Simulation summary

rhombohedral Co3Ni2Si10 [R-3m] by PET-OMat-S (machine-learned potential) => E_f -0.43 eV atom⁻¹